Simulation summary

[MACE-MPA-0 (machine-learned potential)] orthorhombic TiMoSi4 (space group F222, no. 22), (110) surface, film 8.0 angstroms in thickness: surface energy = 2.4 J/m2
[DFT-LDA] rhombohedral AlBSb2 (space group R3m, no. 160), substitutional zinc on the boron site, on 1 of 7 sublattice sites: substitution energy = -1.8 eV